{"compound": "Y3Ag2Al7", "space_group": "C2/m", "system": "Ni-on-Al substitution (6-fold site), 1 out of 21", "method": "GAM", "remark": "doubtful: it includes the strain energy of another functional's geometry", "substitution energy E_sub [eV]": -0.30}
{"compound": "Y2AgZn4Al3", "space_group": "C222", "system": "Co-on-Zn substitution (site 2 of 3), 1 out of 12", "method": "PBEsol", "DOS within ~0.4 eV of E_F [states/eV per atom]": 0.486}
{"compound": "A15 V3Ge", "system": "As-on-Ge substitution, 1 out of 8", "method": "BEEF-vdW", "DOS within ~0.4 eV of E_F [states/eV per atom]": 1.278}
{"compound": "CrPO5", "space_group": "P4/n", "system": "two-dimensional crystal, 1-layer-thick film", "method": "LDA", "magnetization M [Bohr magnetons per atom]": 0.14}
{"compound": "Rb3K2AgSb2", "space_group": "R-3m", "method": "PBEsol", "CBM effective mass [m0]": 0.17}
{"compound": "CrTe2I", "space_group": "C2/m", "method": "r²SCAN+D3(BJ)", "magnetization M [Bohr magnetons per atom]": 0.75}
{"compound": "Cd2Zn4SeTe5", "space_group": "P3m1", "method": "r2SCAN", "theoretical largest E_g near the Fermi energy [eV]": 0.778, "theoretical gap between the highest occupied and lowest unoccupied levels [eV]": 0.778}
{"compound": "Pb4S3Se", "space_group": "Pmmm", "system": "neutral S antisite on the Se site, relative to the pure elements, supercell of 32 atoms", "method": "rVV10", "E_form [eV]": -0.28}